{"formula": "AgAl3", "sg": "P4/nmm", "case": "(100) face, 8.6 Å film", "xc": "EAM (force field)", "surface energy [J/m2]": 1.08}
{"formula": "ScGaO3", "sg": "C2/c", "case": "(001) face, 5.3 Å film", "xc": "HISS", "remark": "doubtful: it includes the strain energy of another functional's geometry", "surface energy [J/m2]": 1.45}
{"formula": "Ba5ZnIn2", "sg": "Pbam", "case": "(010) face, 14.1 Å film", "xc": "PBEsol", "surface energy [J/m2]": 0.36}
{"formula": "CsLiTlBi", "sg": "R3m", "case": "(11-20) face, 9.8 Å film", "xc": "HSE06", "surface energy [J/m2]": 0.27}
{"formula": "RhPt4", "sg": "R-3m", "case": "(10-11) face, 9.5 Å film", "xc": "SOGGA", "remark": "doubtful: it includes the strain energy of another functional's geometry", "surface energy [J/m2]": 2.45}
{"formula": "Zr4TiZn", "sg": "P4/mmm", "case": "(110) surface, 4.4 Å film", "xc": "SG4", "remark": "doubtful: it includes the strain energy of another functional's geometry", "surface energy [J/m2]": 1.62}
{"formula": "Hf2RuRh", "sg": "Fm-3m", "case": "(110) face, 9.1 Å film", "xc": "HSE06", "remark": "doubtful: it includes the strain energy of another functional's geometry", "surface energy [J/m2]": 1.79}
{"formula": "Rb2TeCl2Br4", "sg": "I4/m", "case": "(101) face, 12.2 Å film", "xc": "rev-vdW-DF2", "remark": "doubtful: it includes the strain energy of another functional's geometry", "surface energy [J/m2]": 0.13}
{"formula": "Ti4Ru5Al", "sg": "P4/mmm", "case": "(101) face, 11.9 Å film", "xc": "SevenNet-0 (machine-learned potential)", "surface energy [J/m2]": 2.39}
{"formula": "LaRh2", "sg": "P63/mmc", "case": "(10-10) face, 4.6 Å film", "xc": "PBEsol", "surface energy [J/m2]": 1.60}
{"formula": "CaPd2Sn", "sg": "Pna21", "case": "(100) face, 7.5 Å film", "xc": "HSE06", "remark": "doubtful: it includes the strain energy of another functional's geometry", "surface energy [J/m2]": 0.96}
{"formula": "Pd2ZnIn2", "sg": "P4/mbm", "case": "(100) surface, 3.4 Å film", "xc": "optPBE-vdW", "remark": "doubtful: it includes the strain energy of another functional's geometry", "surface energy [J/m2]": 1.05}
{"formula": "HfCoSi", "sg": "Pnma", "case": "(001) face, 14.0 Å film", "xc": "SevenNet-0 (machine-learned potential)", "surface energy [J/m2]": 2.28}
{"formula": "InB3N4", "sg": "P3m1", "case": "(11-20) surface, 6.9 Å film", "xc": "WC", "remark": "doubtful: it includes the strain energy of another functional's geometry", "surface energy [J/m2]": -0.54}
{"formula": "TiCoNi2Si2", "sg": "P21/m", "case": "(100) face, 11.4 Å film", "xc": "LDA", "remark": "doubtful: it includes the strain energy of another functional's geometry", "surface energy [J/m2]": 2.29}
{"formula": "Sc5MnCu4", "sg": "P4/mmm", "case": "(110) face, 9.0 Å film", "xc": "r2SCAN+rVV10", "surface energy [J/m2]": 1.48}
{"formula": "Mo2CoB2", "sg": "Immm", "case": "(100) face, 11.0 Å film", "xc": "LDA", "remark": "doubtful: it includes the strain energy of another functional's geometry", "surface energy [J/m2]": 4.55}
{"formula": "wurtzite-derived zinc titanium nitride", "case": "(010) face, 6.5 Å film", "xc": "HSE06", "surface energy [J/m2]": 1.71}
{"formula": "WSb2S", "sg": "C2/m", "case": "(110) surface, 15.6 Å film", "xc": "PET-OMat-S (machine-learned potential)", "surface energy [J/m2]": 0.78}
{"formula": "SrCuBiSe3", "sg": "P21/m", "case": "(010) face, 4.1 Å film", "xc": "HSE06", "surface energy [J/m2]": 0.36}
{"formula": "MgZnGa", "sg": "P-6m2", "case": "(11-20) surface, 8.7 Å film", "xc": "r2SCAN", "surface energy [J/m2]": 0.92}
{"formula": "PbO2 (plumbic oxide)", "sg": "Pnma", "case": "(100) face, 12.2 Å film", "xc": "HSEsol+SOC", "remark": "doubtful: it includes the strain energy of another functional's geometry", "surface energy [J/m2]": 0.64}
{"formula": "ScNiCu", "sg": "I4mm", "case": "(110) face, 11.3 Å film", "xc": "LDA", "remark": "doubtful: it includes the strain energy of another functional's geometry", "surface energy [J/m2]": 1.53}
{"formula": "Fe2Al3", "sg": "I4/mmm", "case": "(001) surface, 7.1 Å film", "xc": "PBEsol", "surface energy [J/m2]": 1.31}
{"formula": "Ti2InN", "sg": "R3m", "case": "(11-20) face, 4.6 Å film", "xc": "HISS", "remark": "doubtful: it includes the strain energy of another functional's geometry", "surface energy [J/m2]": 1.85}
{"formula": "YCu4", "sg": "I4/mmm", "case": "(001) face, 6.7 Å film", "xc": "r2SCAN", "surface energy [J/m2]": 1.26}
{"formula": "Sc2GaSn3", "sg": "I41/amd", "case": "(101) face, 8.2 Å film", "xc": "HSE06", "remark": "doubtful: it includes the strain energy of another functional's geometry", "surface energy [J/m2]": 1.08}
{"formula": "AgCu4Al3", "sg": "P3m1", "case": "(11-20) face, 6.8 Å film", "xc": "r2SCAN", "surface energy [J/m2]": 1.16}
{"formula": "hexagonal close-packed elemental tin", "case": "(0001) face, 10.7 Å film", "xc": "LDA+SOC", "remark": "doubtful: it includes the strain energy of another functional's geometry", "surface energy [J/m2]": 0.57, "expt.": "Sn (I41/amd): mean surface energy 0.68 J/m² (at the melting point)"}
{"formula": "Ba5CaMg4", "sg": "P4/mmm", "case": "(101) surface, 8.4 Å film", "xc": "r2SCAN+SOC", "remark": "doubtful: it includes the strain energy of another functional's geometry", "surface energy [J/m2]": 0.49}
{"formula": "GdO2", "sg": "C2/m", "case": "(010) face, 7.8 Å film", "xc": "HISS", "remark": "doubtful: it includes the strain energy of another functional's geometry", "surface energy [J/m2]": 1.33}
{"formula": "SbTeSe", "sg": "C2/m", "case": "(100) face, 12.5 Å film", "xc": "HSE12s", "remark": "doubtful: it includes the strain energy of another functional's geometry", "surface energy [J/m2]": 0.29}